DFT results

rhombohedral Au2NiRhO4 (R-3m, rhombohedral), (1+1) SL; DFT (PBEsol); density of electronic states g(E) within roughly 0.4 eV on either side of the Fermi level 0.378 states/eV per atom; spin polarization near EF 31.37 %